First-principles data

Within HISS, S on O's site near the interface of amorphous HfO2 on monolayer WS2 (6.0 Å into the amorphous HfO2 from interface 1, at a site bonded to 3 Hf) (remark: one site in one model; shallow levels aren't counted) is found to have a stable defect charge at EF = EV of 1L-WS2 of 2 e and a most stable charge state for EF at the CBM of single-layer WS2 of 0.00 e.